r²SCAN+rVV10 gives P42/n Zr3Si(100) on I4mm BaSrTi2O6(110) [perovskite (100)] (remark: this method failed a lab check: work of separation) a work of separation W_sep of 2.94 J m-2.